crystal, case, functional, remark, result
reaction of F⁻ and NH₄⁺ with Ge(GeH₃)₃-GeH₃ in water breaking the Ge-Ge bond (cluster model of Ge), "1 M pre-complexed etchant, +3 explicit H2O, direct reaction, no adduct formed", LC-ωPBE-D3(BJ)/SMD//B3LYP-D4, "this method missed its lab check; no saddle was found, so a constrained structure stands in for it", "Gibbs energy of the first transition state relative to the separated reactants (Ge-F forms and Ge-Ge breaks, 25 °C) 169.0 kJ/mol"
Si–H cleavage reaction of SiF₃-H with NH₂O⁻ in water, "extra explicit waters: 3, etchant: 1 M, mechanism: associative", ωB97M-V/SMD//B3LYP-D4, "this method missed its lab check; no saddle was found, so a constrained structure stands in for it", "Gibbs energy of the first transition state relative to the separated reactants (Si-O forms, 25 °C) 37.6 kJ/mol"
the aqueous oxidation of the Si-C bond of Si(OH)F2-CH2SiH3 (a cluster model of SiC or SiCO) by H2O2, "3 further explicit waters, etchant at 1 mol/L, multistep oxidation", LC-ωPBE-D3(BJ)/SMD//B3LYP-D4, "this method missed its lab check; in ωB97M-V/SMD it lies below a neighboring minimum, so is no barrier from that side", "Gibbs energy of the first transition state relative to the separated reactants (Si-O forms and H transfer, 25 °C) 54.2 kJ/mol"
Si–Sn bond oxidation in SiH₂(OH)-SnH₃ (SiGeSn cluster model) by aqueous H₂O₂, "with 3 extra water molecules treated explicitly, 1 mol L⁻¹ etchant, oxidation via a multistep mechanism", ωB97M-V/SMD//B3LYP-D4, "this method missed its lab check; in ωB97M-V/SMD it lies below a neighboring minimum, so is no barrier from that side", "Gibbs energy of the first transition state relative to the separated reactants (Si-O forms and 2 H transfers, 25 °C) 69.5 kJ/mol; Gibbs energy of the second transition state relative to the separated reactants (2 H transfers, 25 °C) 68.9 kJ/mol"
the aqueous cleavage of the Ge-O bond of Ge(GeH3)(OH)2-OGeH3 (a cluster model of germanium's native oxide) by H2O2 (keeping its O-O bond), "3 further explicit waters, etchant at 1 mol/L, associative path", PBE0-D3(BJ)/SMD//B3LYP-D4, "this method missed its lab check; in ωB97M-V/SMD it lies below a neighboring minimum, so is no barrier from that side", "Gibbs energy of the first transition state relative to the separated reactants (Ge-O forms and 2 H transfers, 25 °C) 72.2 kJ/mol; Gibbs energy of the second transition state relative to the separated reactants (H transfer, 25 °C) 69.2 kJ/mol; Gibbs energy of the third transition state relative to the separated reactants (Ge-O breaks, 25 °C) 48.8 kJ/mol"
F⁻ attack on a Ge(SiH₃)(OH)F-SiH₃ cluster representing SiGe with Ge–Si bond rupture in aqueous medium, "extra explicit waters: 3, etchant: 1 M, mechanism: associative", r²SCAN-D4/SMD//B3LYP-D4, "this method missed its lab check; no saddle was found, so a constrained structure stands in for it", "Gibbs energy of the first transition state relative to the separated reactants (Ge-F forms, 25 °C) 33.2 kJ/mol"
cleavage of the Hf–O bond by H₃PO₄ in water for the Hf(OH)₃-OHf(OH)₃ cluster model of HfO₂, "without additional explicit water molecules, etchant 1 mol L⁻¹, route in which the metal binds the incoming group first", LC-ωPBE-D3(BJ)/SMD//B3LYP-D4, "this method missed its lab check; in ωB97M-V/SMD it lies below a neighboring minimum, so is no barrier from that side; includes the metal's uptake of water; the metal may hold too few waters; forms with a further bridge, which can be much lower, were left out", "Gibbs energy of the first transition state relative to the separated reactants (Hf-O forms, 25 °C) -26.9 kJ/mol; Gibbs energy of the second transition state relative to the separated reactants (H transfer, 25 °C) -39.4 kJ/mol; Gibbs energy of the third transition state relative to the separated reactants (H transfer, 25 °C) -65.9 kJ/mol"
OH⁻-mediated Si–O bond scission in the SiO₂ model cluster SiF₃-OSiH₃ in water, "etchant at 1 mol/L, no additional explicit waters, associative path", r²SCAN-D4/SMD//B3LYP-D4, "this method missed its lab check; no saddle was found, so a constrained structure stands in for it; with so few waters the separated reactants lie too high, so the etchant seems too reactive", "Gibbs energy of the first transition state relative to the separated reactants (Si-O forms, 25 °C) 14.8 kJ/mol"
neutral aqueous hydrolysis of SiH₂(GeH₃)–GeH₃ (a cluster mimicking SiGe) at the Si–Ge bond, "microsolvated by 6 additional waters, in pure water, associative channel", ωB97M-V/SMD//B3LYP-D4, "this method missed its lab check; in ωB97M-V/SMD it lies below a neighboring minimum, so is no barrier from that side", "Gibbs energy of the first transition state relative to the separated reactants (Si-O forms and 2 H transfers, 25 °C) 95.4 kJ/mol; Gibbs energy of the third transition state relative to the separated reactants (2 H transfers, 25 °C) 92.1 kJ/mol"
rupture of the Si–N linkage upon OH⁻ attack on SiF₃–N(SiH₃)₂ (a molecular model of silicon nitride) in aqueous media, "extra explicit waters: 4, etchant: 1 M, mechanism: associative", PBE0-D3(BJ)/SMD//B3LYP-D4, "this method missed its lab check; no saddle was found, so a constrained structure stands in for it; in ωB97M-V/SMD it lies below a neighboring minimum, so is no barrier from that side", "Gibbs energy of the first transition state relative to the separated reactants (Si-O forms, 25 °C) 34.1 kJ/mol"
In-O bond-breaking reaction in wet etching of In silicate (cluster model [In(OH)₃-OSi(OH)₃]⁻) by aqueous HF, "with 3 extra explicit water molecules and 1 M etchant, route where the new group first attaches to the metal", ωB97M-V/SMD//B3LYP-D4, "this method missed its lab check; includes the metal's uptake of water; the metal may hold too few waters; forms with a further bridge, which can be much lower, were left out", "Gibbs energy of the first transition state relative to the separated reactants (In-F forms, 25 °C) -16.2 kJ/mol; Gibbs energy of the second transition state relative to the separated reactants (2 H transfers, 25 °C) -7.7 kJ/mol; Gibbs energy of the third transition state relative to the separated reactants (In-O breaks, 25 °C) -13.2 kJ/mol"
attack of Cl⁻(aq) that cleaves the Al–O linkage in Al(OH)₂(H₂O)–OSi(OH)₃ (a molecular model of aluminum silicate), "with 3 extra explicit water molecules and 1 M etchant, route where the new group first attaches to the metal", LC-ωPBE-D3(BJ)/SMD//B3LYP-D4, "this method missed its lab check; includes the metal's uptake of water; the metal may hold too few waters; forms with a further bridge, which can be much lower, were left out", "Gibbs energy of the first transition state relative to the separated reactants (Al-Cl forms and H transfer, 25 °C) 27.1 kJ/mol"
"aqueous cleavage of the Si-C bond of SiF3-CH=CH2 (a cluster model of a low-k film, as made or after a plasma) by F⁻", "extra explicit waters: 3, etchant: 1 M, mechanism: associative", ωB97M-V/C-PCM//B3LYP-D4, "this method missed its lab check; no saddle was found, so a constrained structure stands in for it; in ωB97M-V/SMD it lies below a neighboring minimum, so is no barrier from that side", "Gibbs energy of the first transition state relative to the separated reactants (Si-F forms, 25 °C) 36.3 kJ/mol"
"wet-etch step in which water, helped by H₃PO₄, breaks the Si-O bond of SiH₃-OH in aqueous solution", "extra explicit waters: 3, etchant: 1 M, mechanism: associative", ωB97M-V/C-PCM//B3LYP-D4, "this method missed its lab check; in ωB97M-V/SMD it lies below a neighboring minimum, so is no barrier from that side", "Gibbs energy of the first transition state relative to the separated reactants (Si-O forms and H transfer, 25 °C) 51.2 kJ/mol; Gibbs energy of the second transition state relative to the separated reactants (Si-O breaks and H transfer, 25 °C) 49.0 kJ/mol"
"aqueous reaction of HF with [In(OH)₃-NH₂]⁻, a cluster representing InN in base, to break the In-N bond", "with 3 extra explicit water molecules and 1 M etchant, route where the new group first attaches to the metal", ωB97M-V/C-PCM//B3LYP-D4, this method missed its lab check; includes the metal's uptake of water; the metal may hold too few waters, "Gibbs energy of the first transition state relative to the separated reactants (In-F forms, 25 °C) -66.2 kJ/mol; Gibbs energy of the product complex relative to the separated reactants (25 °C) -81.9 kJ/mol"
oxidative reaction of CH3C(O)OOH with the Si–H bond of SiH(SiH₃)(OH)–H (a molecular model of silicon) in aqueous medium, "with 3 extra water molecules treated explicitly, 1 mol L⁻¹ etchant, oxidation via a multistep mechanism", r²SCAN-D4/SMD//B3LYP-D4, "this method missed its lab check; in ωB97M-V/SMD it lies below a neighboring minimum, so is no barrier from that side", "Gibbs energy of the first transition state relative to the separated reactants (Si-O forms and 2 H transfers, 25 °C) 54.4 kJ/mol"
aqueous hydrolysis of the silicon–nitrogen bond by H2O in silicon nitride modeled as the SiF₃-NHSiH₃ cluster, "microsolvated by 4 additional waters, in pure water, associative channel", ωB97M-V/SMD//B3LYP-D4, "this method missed its lab check; no saddle was found, so a constrained structure stands in for it", "Gibbs energy of the first transition state relative to the separated reactants (Si-O forms, 25 °C) 23.1 kJ/mol; Gibbs energy of the fourth transition state relative to the separated reactants (Si-N breaks, 25 °C) -1.3 kJ/mol"
the aqueous cleavage of the Si-Ge bond of Si(GeH3)(SiH3)(OH)-GeH3 (a cluster model of SiGe) by HF, "3 further explicit waters, etchant at 1 mol/L, associative path", LC-ωPBE-D3(BJ)/SMD//B3LYP-D4, "this method missed its lab check; in ωB97M-V/SMD it lies below a neighboring minimum, so is no barrier from that side", "Gibbs energy of the first transition state relative to the separated reactants (Si-F forms and 2 H transfers, 25 °C) 61.6 kJ/mol"
aqueous cleavage of the Si-O bond of Si(CH3)(OH)2-OSiH3 (a cluster model of a low-k organosilicate) by H2O2 (keeping its O-O bond), "extra explicit waters: 3, etchant: 1 M, mechanism: associative", ωB97M-V/SMD//B3LYP-D4, "this method missed its lab check; in ωB97M-V/SMD it lies below a neighboring minimum, so is no barrier from that side", "Gibbs energy of the first transition state relative to the separated reactants (Si-O forms and 2 H transfers, 25 °C) 96.6 kJ/mol; Gibbs energy of the second transition state relative to the separated reactants (H transfer, 25 °C) 97.8 kJ/mol"
Si–H oxidation in Si(SiH₃)₂(OH)–H (Si cluster model) by H₂O₂(aq), "with 3 extra water molecules treated explicitly, 1 mol L⁻¹ etchant, oxidation via a multistep mechanism", DLPNO-CCSD(T)/CBS//B3LYP-D4 plus ωB97M-V/SMD solvation, "this method missed its lab check; in ωB97M-V/SMD it lies below a neighboring minimum, so is no barrier from that side", "Gibbs energy of the first transition state relative to the separated reactants (Si-O forms and H transfer, 25 °C) 80.8 kJ/mol"
Si-O scission by H₃PO₄(aq) in Si(OH)₃-OGa(OH)₂(H₂O) (Ga silicate cluster), "extra explicit waters: 3, etchant: 1 M, mechanism: associative", ωB97M-V/C-PCM//B3LYP-D4, "this method missed its lab check; includes the metal's uptake of water; the metal may hold too few waters; forms with a further bridge, which can be much lower, were left out", "Gibbs energy of the first transition state relative to the separated reactants (Si-O forms, 25 °C) 45.6 kJ/mol; Gibbs energy of the intermediate relative to the separated reactants (adduct, 25 °C) 20.7 kJ/mol"
Si–H bond cleavage in SiH₂(OH)-H by HF in aqueous solution, "extra explicit waters: 3, etchant: 1 M, mechanism: associative", r²SCAN-D4/SMD//B3LYP-D4, "this method missed its lab check; in ωB97M-V/SMD it lies below a neighboring minimum, so is no barrier from that side", "Gibbs energy of the first transition state relative to the separated reactants (Si-F forms and 2 H transfers, 25 °C) 44.6 kJ/mol"
combined attack of HF and H₃O⁺ on a Sn(OH)F₂-OSn(OH)₃ cluster representing SnO₂ with Sn–O bond rupture in aqueous medium, "explicit solvation by 3 extra waters, 1 molar etchant in preassociated form, bond from metal to entering group formed first", PBE0-D3(BJ)/SMD//B3LYP-D4, "this method missed its lab check; the vibrations don't confirm a saddle; includes the metal's uptake of water; the metal may hold too few waters; forms with a further bridge, which can be much lower, were left out", "Gibbs energy of the first transition state relative to the separated reactants (Sn-F forms and H transfer, 25 °C) -89.8 kJ/mol"
Ge–Si bond oxidation in Ge(SiH₃)(OH)₂-SiH₃ (SiGe model cluster) by aqueous HO₂⁻, "1 mol L⁻¹ etchant, stepwise oxidation mechanism, no extra explicit waters", r²SCAN-D4/SMD//B3LYP-D4, "this method missed its lab check; with so few waters the separated reactants lie too high, so the etchant seems too reactive", "Gibbs energy of the first transition state relative to the separated reactants (Si-O forms, 25 °C) -9.0 kJ/mol"
Si-C bond of Si(OH)₃-CH₂F cleaved by water in aqueous solution (a cluster model of an as-made or plasma-treated low-k film), "microsolvated by 3 additional waters, in pure water, associative channel", DLPNO-CCSD(T)/CBS//B3LYP-D4 plus ωB97M-V/SMD solvation, "this method missed its lab check; in ωB97M-V/SMD it lies below a neighboring minimum, so is no barrier from that side", "Gibbs energy of the first transition state relative to the separated reactants (Si-O forms and 2 H transfers, 25 °C) 91.2 kJ/mol"
F⁻ attack on a GeH₂(SiH₃)-OH cluster representing SiGe with Ge–O bond rupture in aqueous medium, "extra explicit waters: 3, etchant: 1 M, mechanism: associative", PBE0-D3(BJ)/SMD//B3LYP-D4, "this method missed its lab check; no saddle was found, so a constrained structure stands in for it", "Gibbs energy of the first transition state relative to the separated reactants (Ge-F forms, 25 °C) 66.5 kJ/mol; Gibbs energy of the second transition state relative to the separated reactants (Ge-O breaks and H transfer, 25 °C) 84.7 kJ/mol"
the aqueous cleavage of the Ge-O bond of Ge(OGeH3)(OH)2-OGeH3 (a cluster model of GeO2) by H2O2 (keeping its O-O bond), "3 further explicit waters, etchant at 1 mol/L, associative path", ωB97M-V/SMD//B3LYP-D4, this method missed its lab check, "Gibbs energy of the first transition state relative to the separated reactants (Ge-O forms and H transfer, 25 °C) 58.1 kJ/mol; Gibbs energy of the first intermediate relative to the separated reactants (adduct, 25 °C) 52.4 kJ/mol; Gibbs energy of the second transition state relative to the separated reactants (H transfer, 25 °C) 57.4 kJ/mol; Gibbs energy of the third transition state relative to the separated reactants (Ge-O breaks, 25 °C) 46.3 kJ/mol"
Ge–Si bond oxidation in GeH₂(SiH₃)-SiH₃ (SiGe cluster model) by aqueous H₂O₂, "with 2 extra water molecules treated explicitly, 1 mol L⁻¹ etchant, oxidation via a multistep mechanism", PBE0-D3(BJ)/SMD//B3LYP-D4, "this method missed its lab check; in ωB97M-V/SMD it lies below a neighboring minimum, so is no barrier from that side", "Gibbs energy of the first transition state relative to the separated reactants (Si-O forms and 2 H transfers, 25 °C) 115.2 kJ/mol"
H₃PO₄-promoted hydrolytic cleavage of the Si–N bond of Si(OSiH₃)(NH₂)₂-NHSiH₃ (a cluster representing silicon oxynitride) in water, "extra explicit waters: 3, etchant: 1 M, mechanism: associative", PBE0-D3(BJ)/SMD//B3LYP-D4, "this method missed its lab check; no saddle was found, so a constrained structure stands in for it", "Gibbs energy of the first transition state relative to the separated reactants (Si-O forms, 25 °C) 6.1 kJ/mol"